[optB88-vdW//rev-vdW-DF2] the reaction Al(CH3O)Cl* → Al(CH3O)* + Cl* on Al-terminated D023-ZrAl3(110) (remark: the same calculation in rev-vdW-DF2 missed its lab check): activation barrier relative to the adsorbed reactant = 0.67 eV
[r2SCAN+rVV10//rev-vdW-DF2] reaction Al(N(CH3)2)(EtCp)* → Al(N(CH3)2)* + (EtCp)* on Al-terminated Ni2Al3(10-11) (remark: the same calculation in rev-vdW-DF2 missed its lab check): activation barrier relative to the adsorbed reactant = 0.46 eV
[rev-vdW-DF2] reaction Cu(hfac)* → Cu(CF3C(O)CC(CF3)O)* + H* on Al/Cu-terminated η2-CuAl(001) (axes b < c < a), hfac: hexafluoroacetylacetonate (remark: this method missed its lab check; the barrier may be too low, as DFT didn't follow the whole path; a much lower path may exist): activation barrier relative to the adsorbed reactant = 1.72 eV
[rev-vdW-DF2] reaction Ni(iPr-amd)2* → Ni(iPr-amd)* + iPr-amd* on Ni/Si-terminated NiSi(111) precovered with 3.9 CH3 per nm², 1.54 nm² cell, iPr-amd: N,N'-diisopropylacetamidinate (remark: this method missed its lab check on clean surfaces' barriers; an adsorbed state may be short-lived; the surface itself rearranges; the layer rearranges into a higher form than its reference, and a lower one may exist; a lower path may have been missed): activation barrier relative to the adsorbed reactant = 0.33 eV